amorphous WO3 with 4.1 OH per nm² (a model of tungsten's native oxide), carrying the product of O-H* + MoOF4 → O-MoOF3* + HF, reaction MoOF3* + H2 → MoHF3(OH)*, 1.46 nm² cell / HSE06-D3(BJ)//r2SCAN+rVV10 (remark: not checked against measurements; one patch of a glass that a learned potential made; the precursor's own reaction is doubtful) / reaction energy (from the separated reactants to the adsorbed products, with the surface annealed): 0.96 eV
bare tungsten(110), reaction Hf(NMe2)4 → C8H23HfN4* + H* (by C-H scission; Hf(NMe2)4 = tetrakis(dimethylamido)hafnium) at a full inhibitor layer of FC6H4NH2 (bound by FC6H4NH2 → C6H5NF* + ½ H2; 2.7 per nm²), less one molecule per cell,, 1.48 nm² of surface per supercell / r2SCAN+rVV10 / Bader charge of the reacting W atom at the transition state: 0.20 e / Bader charge of the reacting C atom at the transition state: 0.08 e / Bader charge of the reacting H atom at the transition state: -0.08 e
clean TiN (100) facet, Mo(CO)6 adsorbed on a full inhibitor layer of hexafluoroacetylacetone (enol) (bound by Hhfac → C5HO2F6* + ½ H2; 2.8 per nm²), less one molecule per cell,, 1.78 nm² of surface per supercell / r2SCAN+rVV10 (remark: not checked against measurements; its electronic state is in doubt) / molecular adsorption energy (negative if bound): -0.80 eV
amorphous SiO2 with 4.1 OH per nm², bis(hexafluoroacetylacetonato)copper adsorbed on a full inhibitor layer of (dimethylamino)trimethylsilane (bound by SiMe3(NMe2) + H* → SiC3H9* + C2H7N; 2.8 per nm²), less one molecule per cell,, 1.45 nm² cell / HSE06-D3(BJ)//r2SCAN+rVV10 (remark: not checked against measurements; one patch of a glass that a learned potential made; the slab has a lower form) / molecular adsorption energy (negative if bound): -0.89 eV
amorphous HfO2 with 6.7 OH per nm², reaction O-H* + Hf(OiPr)4 → O-Hf(OiPr)3* + iPrOH (Hf(OiPr)4 = tetraisopropoxohafnium) at a full inhibitor layer of aniline (bound by aniline + OH* → C6H6N* + H2O; 4.2 per nm²), less one molecule per cell,, 1.19 nm² cell / ωB97M-V//r2SCAN+rVV10 (remark: not checked against measurements; a surface atom is drawn up, over an unknown barrier; one patch of a glass that a learned potential made) / reaction energy (from the separated reactants to the adsorbed products): -0.71 eV / reaction energy (from the separated reactants to the separated products): 0.19 eV
β-Si3N4(0001) with 6.0 OH and 6.0 NH per nm², reaction O-H* + Mo(PhEt)2 → O-Mo(PhEt)(PhEt·H)* (Mo(PhEt)2 = bis(ethylbenzene)molybdenum), 1.50 nm² cell, gas at 10 Pa / transition-state theory on HSE06-D3(BJ)//r2SCAN+rVV10 (remark: r2SCAN+rVV10 missed its lab check on sticking probabilities; a lower path may exist; the product can fall back, so it assumes a further step that takes 1 s; the slab has a lower form) / log10 of the net rate per site in s⁻¹, ignoring competing reactions (150 °C): -13.4 / log10 of the net rate per site in s⁻¹, ignoring competing reactions (250 °C): -13.8 / log10 of the net rate per site in s⁻¹, ignoring competing reactions (350 °C): -14.0 / log10 of the net rate per site in s⁻¹, ignoring competing reactions (450 °C): -14.1
(110) face of silicon in which every outermost atom carries one hydrogen atom, reaction Si-H* + RuCp2 → Si-Ru(C5H5)* + CpH (RuCp2 = bis(cyclopentadienyl)ruthenium), 1.25 nm² of surface per supercell / optB88-vdW//r2SCAN+rVV10 (remark: not checked against measurements; the gaseous product is hardly bound there) / reaction energy (from the separated reactants to the adsorbed products): 1.42 eV
bare molybdenum(110), reaction InCp → C5H4In* + H* (by C-H scission; InCp = (cyclopentadienyl)indium) at a full inhibitor layer of butanethiol (bound by BuSH → C4H9S* + ½ H2; 5.9 per nm²), cell footprint 1.54 nm², gas pressure set to 10 Pa / transition-state theory on optB88-vdW//r2SCAN+rVV10 (remark: not checked against measurements; from a constrained structure, not a true saddle; the inhibitors move aside, over an unknown barrier; the top may be a constrained point on the way into the layer; with estimated vibrations) / log10 of the net rate per site in s⁻¹, ignoring competing reactions (150 °C): -35.8 / log10 of the net rate per site in s⁻¹, ignoring competing reactions (250 °C): -29.0 / log10 of the net rate per site in s⁻¹, ignoring competing reactions (350 °C): -24.3
bare Cu(111), (cyclopentadienyl)tris(dimethylamido)hafnium adsorbed on a full inhibitor layer of butyltrihydroxysilane (bound by Si(nBu)(OH)3 → SiC4H11O3* + ½ H2; 5.4 per nm²), 1.48 nm² cell, gas at 10 Pa / transition-state theory on rev-vdW-DF2//r2SCAN+rVV10 (remark: not checked against measurements; the reference layer relaxed to a lower form; with estimated vibrations) / log10 of the equilibrium fractional coverage by the intact molecule, ignoring reactions (250 °C): -11.5
bare Mo(110) versus hydroxylated hexagonal La2O3(0001), with 10.0 OH per nm², initial uptake of MoF6 with no inhibitor, precursor at 10 Pa / transition-state theory on r2SCAN+rVV10 (no better than guessing on published processes) (remark: this method missed its lab check on sticking probabilities; first steps on ideal surfaces, not a film's selectivity; the slab has a lower form; this approach missed its lab check on selectivity; uptake on La2O3 may be too high; uptake on Mo(110) may be too high) / log10 of the uptake rate on Mo(110) over that on La2O3 (250 °C): 0.0 / log10 of the uptake rate on Mo(110) over that on La2O3 (400 °C): 0.0 / log10 of the uptake rate on Mo(110) over that on La2O3 (550 °C): 0.0
amorphous InGaZnO4 with 6.9 OH per 100 Å² of surface, tetrakis(tert-butoxo)hafnium adsorbed, 2.33 nm² of surface per supercell / r2SCAN+rVV10 (remark: includes a rearrangement of the surface; one patch of a glass that a learned potential made; the adsorbed molecule has a nearly broken bond; the slab has a lower form) / shortest distance from the molecule's Hf to the surface's O: 2.00 Å / shortest distance from the molecule's O to the surface's Ga: 1.87 Å / shortest distance from the molecule's O to the surface's H: 1.74 Å / elongation of the molecule's most stretched Hf-O bond on adsorption: 20 % / net Bader charge of the adsorbed molecule: 0.03 e
hydroxylated wurtzite ZnO(0001), with 5.6 bridging OH per nm², MoO2Cl2 adsorbed on a full inhibitor layer of butanethiol (bound by BuSH + OH* → C4H9S* + H2O; 5.5 per nm²), less one molecule per cell,, 1.44 nm² cell / transition-state theory on optB88-vdW//r2SCAN+rVV10 (remark: not checked against measurements; it binds more strongly between the inhibitors; rates may be too high at low temperature; the polar slab has an unscreened field; with estimated vibrations) / log10 of the rate constant of molecular desorption in s⁻¹ (250 °C): 13.0
bare Co(0001), reaction [C4H7O]* + Hf(NMe2)4 → NMe2* + [C4H7O]Hf(NMe2)3* (Hf(NMe2)4 = tetrakis(dimethylamido)hafnium) at a full inhibitor layer of butanal (bound by butanal → C4H7O* + ½ H2; 6.1 per nm²), 1.47 nm² cell / rev-vdW-DF2//r2SCAN+rVV10 (remark: not checked against measurements; from a constrained structure, not a true saddle) / transition-state energy (relative to the separated reactants): 6.67 eV / activation barrier (from the adsorbed state): 7.18 eV
amorphous Al2O3 with 7.2 OH per 100 Å² of surface, reaction O-H* + InMe3 → O-InMe2* + CH4 (InMe3 = trimethylindium) at a full inhibitor layer of (dimethylamino)trimethylsilane (bound by SiMe3(NMe2) + H* → SiC3H9* + C2H7N; 2.7 per nm²), less one molecule per cell,, 1.11 nm² of surface per supercell / r2SCAN+rVV10 (remark: one patch of a glass that a learned potential made; the slab has a lower form) / Bader charge of the reacting H atom at the transition state: 0.47 e / Bader charge of the reacting In atom at the transition state: 1.40 e / Bader charge of the reacting C atom at the transition state: -0.49 e
bare Ru(0001), tricarbonyl(trimethylenemethane)ruthenium adsorbed on a full inhibitor layer of (dimethylamino)dimethyl(octyl)silane (bound by SiMe2(nOct)(NMe2) → SiC12H28N* + ½ H2; 1.9 per nm²), less one molecule per cell,, 1.57 nm² cell / transition-state theory on optB88-vdW//r2SCAN+rVV10 (remark: not checked against measurements; it binds more strongly between the inhibitors; the reference layer relaxed to a lower form; with estimated vibrations) / log10 of the rate constant of molecular desorption in s⁻¹ (150 °C): 12.1
bare platinum(111), H2O adsorbed on a full inhibitor layer of bis(dimethylamino)dimethylsilane (bound by SiMe2(NMe2)2 → SiC6H17N2* + ½ H2; 1.2 per nm²), 1.67 nm² of surface per supercell / rev-vdW-DF2//r2SCAN+rVV10 (remark: r2SCAN+rVV10 missed its lab check on layers' densities and losses) / molecular adsorption energy (negative if bound): -0.46 eV